Calculated properties

crystal & case & theory & remark & result \\
\hline
amorphous Si3N4 with 4.3×10¹⁴ cm⁻² NH2 and 4.3×10¹⁴ cm⁻² NH & reaction Mo(PhEt)2 → Mo(PhEt)* + PhEt (Mo(PhEt)2 = bis(ethylbenzene)molybdenum), at a gas pressure of 10 Pa, in a 1.16 nm² simulation cell & transition-state theory on HSE06-D3(BJ)//r²SCAN+rVV10 & r2SCAN+rVV10 missed its lab check on sticking probabilities; a lower path may exist; a structure isn't fully relaxed; an upper limit; crowded by its periodic images; from a constrained structure, not a true saddle; its edge-sharing tetrahedra may be unusually reactive; one patch of a glass that a learned potential made; the slab has a lower form; with estimated vibrations & log10 of the site-normalized net reaction rate in s⁻¹ at 150 °C, with competing channels neglected -12.9; log10 of the site-normalized net reaction rate in s⁻¹ at 250 °C, with competing channels neglected -11.0; log10 of the site-normalized net reaction rate in s⁻¹ at 350 °C, with competing channels neglected -9.7; log10 of the site-normalized net reaction rate in s⁻¹ at 450 °C, with competing channels neglected -8.7 \\
methyl-terminated amorphous SiO2 with residual OH (2.8 Si-CH3 and 1.4 OH per nm²), a model of SiOCH & reaction O-H* + Ru(chd)(CO)3 → O-Ru(CO)3(chd·H)* (Ru(chd)(CO)3 = tricarbonyl(1,3-cyclohexadiene)ruthenium) at a full inhibitor layer of acetic acid (bound by AcOH + OH* → C2H3O2* + H2O; 0.7 per nm²), at a gas pressure of 10 Pa, in a 1.45 nm² simulation cell & transition-state theory on optB88-vdW//r²SCAN+rVV10 & not checked against measurements; a higher saddle may lie on the way; an unconfirmed saddle; one patch of a glass that a learned potential made; the product can fall back, so it assumes a further step that takes 1 s; the slab may have a lower form; with estimated vibrations & log10 of the site-normalized net reaction rate in s⁻¹ at 150 °C, with competing channels neglected -36.5; log10 of the site-normalized net reaction rate in s⁻¹ at 250 °C, with competing channels neglected -32.5; log10 of the site-normalized net reaction rate in s⁻¹ at 350 °C, with competing channels neglected -29.8 \\
a-HfO2 (6.7 OH/nm²) & reaction O-[C3H9Si]* + HfCp(NMe2)3 → O-Hf(C5H5)(NMe2)2* + [C3H9Si]NMe2 (HfCp(NMe2)3 = (cyclopentadienyl)tris(dimethylamido)hafnium) at a full inhibitor layer of (dimethylamino)trimethylsilane (bound by SiMe3(NMe2) + H* → SiC3H9* + C2H7N; 2.5 per nm²), at a gas pressure of 10 Pa, in a 1.19 nm² simulation cell & transition-state theory on optB88-vdW//r²SCAN+rVV10 & not checked against measurements; a higher saddle may lie on the way; from a constrained structure, not a true saddle; one patch of a glass that a learned potential made; other bonds change too; the separated products may be too high; the true top may be higher; with estimated vibrations & log10 of the site-normalized net reaction rate in s⁻¹ at 150 °C, with competing channels neglected -26.2; log10 of the site-normalized net reaction rate in s⁻¹ at 250 °C, with competing channels neglected -22.6; log10 of the site-normalized net reaction rate in s⁻¹ at 350 °C, with competing channels neglected -20.1 \\
a-Al2O3 (7.2 OH/nm²) & reaction O-H* + MoCl5 → O-MoCl4* + HCl at a full inhibitor layer of 1-octanethiol (bound by OctSH + OH* → C8H17S* + H2O; 4.5 per nm²), at a gas pressure of 10 Pa, in a 1.11 nm² simulation cell & transition-state theory on HSE06-D3(BJ)//r²SCAN+rVV10 & not checked against measurements; a higher saddle may lie on the way; from a constrained structure, not a true saddle; its electronic state is in doubt; one patch of a glass that a learned potential made; the separated products may be too high; the slab has a lower form; with estimated vibrations & log10 of the site-normalized net reaction rate in s⁻¹ at 250 °C, with competing channels neglected -19.8; log10 of the site-normalized net reaction rate in s⁻¹ at 400 °C, with competing channels neglected -15.9; log10 of the site-normalized net reaction rate in s⁻¹ at 550 °C, with competing channels neglected -13.4 \\